Within DFT (PBEsol), (Mg, Ti) co-doped layered hexagonal AlN with 16.7% Mg and 16.7% Ti on the cation sites, layers held flat (clamped to the wurtzite phase's (0001) plane at +3% biaxial strain, one quasi-random Al32Mg8Ti8N48 cell) (remark: the same calculation in HSE06 missed its lab check) is found to have a calculated VBM–CBM gap (counting any defect levels) of 0.44 eV. A Zn atom (neighbours O at 1.90, 1.98 and 2.12 Å; H at 1.75 Å; nearest metal In at 3.04 Å; 1.75 Å from the defect) at interstitial H (charge -1; as H on metal; nearest metals Zn at 1.8 Å, In at 1.8 Å, Zn at 3.2 Å, Ga at 3.4 Å and Ga at 3.7 Å) in amorphous indium gallium zinc oxide with an atomic ratio of In:Ga:Zn = 4:1:1 was studied in LAK on r2SCAN geometries (remark: such values missed their lab check; a learned potential made the glass; usually not the lowest form at this charge; includes a lasting rearrangement of the glass), where its C_Q (e²qQ/h) of ⁶⁷Zn equals -29.5 MHz and its quadrupolar asymmetry equals 0.72. Within HSE06 on r2SCAN geometries, an O atom (bonded to 2 In and 2 Ga; 3.28 Å from the defect) at an O vacancy (charge 0; the missing O was bonded to 1 In and 2 Zn; nearest metals Zn at 1.8 Å, In at 1.8 Å, Zn at 1.8 Å, In at 3.4 Å and In at 3.4 Å) in amorphous indium gallium zinc oxide with an atomic ratio of In:Ga:Zn = 1:3:2 (remark: such values missed their lab check; a learned potential made the glass) is found to have an electric quadrupole coupling constant C_Q of the O-17 nucleus of -3.29 MHz. the PtH2F4···AlH2F product complex formed by gas-phase ligand exchange between PtHF5 and AlH3 (triplet) was studied in ωB97X-D3(BJ), where its net unpaired spin population on the atoms from the first reactant equals 1.03. Within PBEsol ΔSCF on r2SCAN geometries, substitutional Y on the Zr site complexed with substitutional C on the O site in m-ZrO2 (charge -1, on the O site with 4 Zr at 2.15 to 2.27 Å, atom: O with 2 Zr at 2.01 to 2.11 Å and 1 Y at 2.22 Å, 2.2 Å from the defect) (remark: such values missed their lab check) is found to have an O 1s BE shift referenced to the same crystallographic site in the pristine host of -0.54 eV and a ΔE_B(O 1s) relative to the perfect-crystal O site average of -0.77 eV. Within HSE06 on r2SCAN+rVV10 geometries, a 180° domain wall on the (100) plane of Pca2_1 Hf0.5Zr0.5O2 (with the tetragonal pattern kept and the polar layers shifted by half a cell, cations ordered in planes that alternate along c) (remark: not checked against measurements; no true barrier, as the top lies below an end in this method) is found to have a wall-migration barrier for the entire wall advancing one step, each O staying in its own cation tetrahedron of -4.6 mJ/m². Within DFT (r2SCAN), diamond (Fd-3m) with Al on 1.56% of the C sites (2.8×10²¹ cm⁻³) (periodic array of neutral dopants, at the undoped r2SCAN lattice, no spin-orbit coupling) (remark: not checked against measurements; its carriers are neither clearly free nor bound) is found to have an energy shift of the bottom of the conduction band on doping, with the cores of the host atoms lined up of 0.079 eV, a conduction-band-edge spectral weight after doping of 93 %, an Al-projected weight of the conduction-band edge of 2.2 % and an energy of the minority-spin conduction band edge relative to the majority-spin edge of 0.005 eV. Within B3LYP-D4/C-PCM, the intermediate in the aqueous oxidation of the Si-H bond of Si(OSiH3)2(SiH3)-H (a cluster model of silicon's native oxide) by H2O2 with HF (3 further explicit waters, etchant at 1 mol/L, its parts already together, multistep oxidation; at this point: adduct) is found to have a d(Si–H) for the bond to the leaving group of 1.488 Å. A C atom (in C2H6In; bonded to 3 H and In; C-In 2.17 Å) of the adsorbed product of the step O-H* + InMe3 → O-InMe2* + CH4 on hydroxyl-terminated bixbyite In2O3(111) with 3.4 bridging OH groups per square nanometer (coverage 0.56 per nm²) was studied in HSE06 ΔSCF on r2SCAN+rVV10 geometries (remark: not checked against measurements; the product may have lower forms), where its C 1s core-electron binding energy shift (ΔCEBE) from C attached to 3 H and one In in gaseous Me3In equals -1.00 eV. Within hybrid DFT (HSE06), C on O's site next to Sc on Hf's site in monoclinic HfO2 (P21/c) (charge 0, spin 1/2, on the O site with 3 Hf at a mean 2.08 Å, about C1 symmetry, nucleus: Sc with 6 O at 2.11 to 2.22 Å and 1 C at 2.29 Å, part of the defect, 2.29 Å from the atom with the most spin) (remark: transition-metal guests' couplings missed their lab check) is found to have an isotropic ⁴⁵Sc hyperfine coupling constant A_iso of 8.92 MHz and an axial ⁴⁵Sc HFC parameter b (A_∥ = A_iso + 2b) of 3.08 MHz. the first transition state in the aqueous cleavage of the Si-N bond of Si(NH2)3-NH2 (a cluster model of silicon nitride) by HF (6 further explicit waters, etchant at 1 mol/L, associative path; at this point: Si-F forms) was studied in B3LYP-D4/C-PCM, where its d(Si–N) for the bond to the leaving group equals 1.841 Å, its imaginary-mode frequency ν_i (magnitude) equals 154 cm⁻¹, its length of the partially formed Si-F bond equals 2.383 Å and its angle between the incoming and leaving groups at the reaction center equals 75 degrees. Within RPBE//rev-vdW-DF2, the reaction Ta((CH3)3CN)(HN(CH3)2)(N(CH3)2)2(NH)* → Ta((CH3)3CN)(N(CH3)2)2(NH)* + HN(CH3)2* on N-terminated ε-TaN(10-11) (remark: this method puts whole depositions too far uphill) is found to have an energy of reaction with all species adsorbed separately of -2.09 eV. Within LAK on r2SCAN geometries, a Ga atom (bonded to 6 O; 3.44 Å from the defect) at an O vacancy holding two H (charge 0; as two H on metals; the missing O was bonded to 2 Ga and 1 Zn; nearest metals Zn at 1.7 Å, Ga at 1.9 Å, Ga at 2.1 Å, Ga at 3.1 Å and Zn at 3.3 Å) in amorphous indium gallium zinc oxide with an atomic ratio of In:Ga:Zn = 1:2:1 (remark: such values missed their lab check; a learned potential made the glass) is found to have a ⁷¹Ga quadrupole coupling constant (C_Q) of -10.3 MHz. the amorphous phase of Ta72N18O10 (melt-quenched) was studied in r2SCAN on PBEsol geometries (remark: a learned potential made the glass), where its N(E_F) equals 0.50 states/(eV atom). potassium- and Ta-codoped perovskite BaTiO3 (1 K for Ba, 1 Ta for Ti, 8 f.u.) (one quasi-random cell, stress-free, space group Cm, pseudocubic axes a ≤ b ≤ c) was studied in DFT-LDA (remark: not checked against measurements; the cell is polar, so this may be a frozen ferroelectric's response; includes local shifts around the defects), where its polarization P from ionic displacements and formal charges equals 16.5 μC/cm2. Within G0W0@r2SCAN + r2SCAN relaxation energies, substitutional P on the O site in tetragonal perovskite PbTiO3 (on the 2c site with 2 Ti neighbours at a mean 1.97 Å) (remark: an unsure finite-size correction; a charge may not be stable; the host's gap is unsure; not converged with the cell's size; not checked against measurements) is found to have a (+7/+6) defect level above the top of the valence band of 1.60 eV and a (+6/+5) defect level above the top of the valence band of 1.58 eV. Within rev-vdW-DF2, the band of the antisymmetric C-H stretch of CH3 bonded to Si (6 modes per cell) at the reacting site after the step O-H* + SiMe3(NMe2) → O-SiMe3* + HNMe2 on α-quartz SiO2(10-10) with a vicinal OH density of 7.6 per nm² (1.3 nm² cell) (remark: not checked against measurements; the product may have lower forms) is found to have an IR intensity per cell with the field normal to the surface of 8.5 km/mol. The reaction O(surface) + H2S(g) → S(surface) + H2O(g) on initially bare α-Al2O3(0001), after replacing 7.3 O per nm² by S (1.37 nm² cell) was studied in RPBE//r2SCAN+rVV10 (remark: not checked against measurements; a rebuilt layer, which a real surface needn't reach), where its coverage-averaged reaction energy, 0 → this coverage equals 0.31 eV and its incremental reaction energy, averaged from 5.1 per nm² up to this coverage equals 0.29 eV. Within r2SCAN molecular dynamics, the recoil ejection of MoO2 from the surface of MoS2 monolayer with S partially exchanged for O (2.9 × 10¹⁴ cm⁻²) (kick along the outward normal to the group MoO2 as a whole with ligands that it shared with its neighbours, which has 4 Mo-S and 4 O-Mo bonds to the surface and whose Mo lies 1.66 Å below the highest atom, 1.40 nm² cell at 0 K, one trajectory after a recoil of 19.18 eV) is found to have a restoring force on the MoO2 group at t = 122.3 fs of 1.55 eV/Å, a restoring force on the MoO2 group at t = 154.09 fs of 0.41 eV/Å, a restoring force on the MoO2 group at t = 190.76 fs of 1.82 eV/Å, a restoring force on the MoO2 group at t = 241.93 fs of -0.09 eV/Å, a restoring force on the MoO2 group at t = 298.08 fs of 0.11 eV/Å and a restoring force on the MoO2 group at t = 354.88 fs of 0.38 eV/Å. Within PBEsol on rescaled r2SCAN geometries, the Cu-N pair (Cu on Rh's site and interstitial N) in Rh (Fm-3m) (108-site supercell, 3.32 Å apart, sharing 3 host neighbours, N beside 6 Rh) (remark: not checked against measurements) is found to have a binding energy of the complex (positive if association is favoured) of 0.180 eV. Tc on Si's site in beta-Si3N4 (P63/m) (charge +1, spin 1, about Cs symmetry, nucleus: Si with 4 N at 1.72 to 1.76 Å, 3.23 Å from the atom with the most spin, mean of 2 alike) was studied in r2SCAN on HSE06 geometries, where its integrated spin magnetization in the atom's Voronoi volume equals 0.012 electrons. An O atom (bonded to 3 In and 1 Ga; to 3 In without the defect; 2.69 Å from the defect) at an O vacancy holding one H (charge -1; as H on metal; the missing O was bonded to 3 In and 1 Ga; nearest metals Ga at 1.9 Å, In at 2.4 Å, In at 2.6 Å, In at 2.7 Å and In at 3.1 Å) in amorphous In-Ga oxide (In:Ga = 1:1) was studied in LAK on r2SCAN geometries (remark: such values missed their lab check; a learned potential made the glass; it may ionize in a larger cell; metals trap two of the electrons, and in HSE06 such forms are almost never as stable as charge +1; includes a lasting rearrangement of the glass), where its electric quadrupole coupling constant C_Q of the O-17 nucleus equals -1.60 MHz. Within hybrid DFT (HSE06), an O monovacancy near the interface of HfO2-capped, Ga-terminated GaAs(001) (0.4 Å into the amorphous HfO2 from interface 2, the lower cation-terminated (001) face of GaAs against HfO2, at a site bonded to 2 Ga + 1 Hf) (remark: one site in one model) is found to have a total spin magnetization in charge state +2 of 0.00 μB and a minimum Ga-Hf distance across the vacancy (q = +2) of 3.44 Å. Within TASK, V_Si near the SiO2/Si(001) interface, model 2 (2.7 Å into the Si from interface 1) (remark: one site in one model; includes a wider rearrangement of the stack; the same calculation in HSE06 missed its lab check) is found to have an energy of the 0/-1 charge transition level above the valence-band maximum of silicon of 0.45 eV.